WV2C2 (space group R-3m) by RPA@r2SCAN → energy of formation -0.27 eV per atom
tetragonal Ag5Cd (space group P4/mmm, no. 123) by DFT-PBEsol → energy of formation -0.02 eV per atom
trigonal AlNbZrC (space group P-3m1, no. 164) by TPSS → energy of formation -0.66 eV per atom
tetragonal calcium dihydride (CaH2) (space group P42/mnm, no. 136) by TPSS → energy of formation -0.52 eV per atom [experiment: CaH2 (Pnma): formation enthalpy -186.2 kJ/mol (298 K)]
YPdAu4 (space group F-43m) by r2SCAN+SOC → energy of formation -0.53 eV per atom
tetragonal Sn2Rh (space group I4/mcm, no. 140) by optB88-vdW → energy of formation -0.18 eV per atom
MoCo8 (space group I4/mmm) by DFT-r2SCAN → energy of formation 0.11 eV per atom
tetragonal magnesium gallium selenide (MgGa2Se4) (space group I-4, no. 82) by DFT (LDA) → energy of formation -0.75 eV per atom